First-principles data

1. tetragonal Sn2Ba3O7 (I4/mmm), O-site N, Wyckoff position 8g (0, 0.5, 0.1): r2SCAN with HSE06 band edges (+/0) thermodynamic transition level above the valence band edge 1.24 eV, (+/0) thermodynamic transition level below the conduction band edge 2.30 eV, (0/−) thermodynamic transition level above the valence band edge 2.33 eV, (0/−) thermodynamic transition level below the conduction band edge 1.21 eV